* TiTaVSi6 (titanium tantalum vanadium silicide) (space group #3), +2% biaxial strain in the (100) plane: optB86b-vdW D(E) averaged from about 0.2 eV below to about 0.2 eV above E_F 0.320 states/eV per atom